First-principles data

When the reaction SiH2* → SiH* + H* (decomposition of an adsorbed fragment; the group's H moves to a surface Si atom that is bonded to its site) bridging neighbouring atoms of two dimers in one row (Si and Si) on otherwise clean Si (001)-2×1 surface with −3.0% in-plane lattice strain (2.22 nm² cell) is calculated with transition-state theory on HSE06-D3(BJ)//r2SCAN+rVV10 (remark: r2SCAN+rVV10 missed its lab check on barriers; a spin crossing wasn't calculated; a state with two lone dangling bonds may have a lower, spin-polarized form), the log10 of the rate constant of crossing the barrier in s⁻¹ (400 °C) is 5.5, the log10 of the rate constant of crossing the barrier in s⁻¹ (600 °C) is 7.2, the log10 of the rate constant of crossing the barrier in s⁻¹ (800 °C) is 8.3 and the log10 of the rate constant of crossing the barrier in s⁻¹ (1000 °C) is 9.1.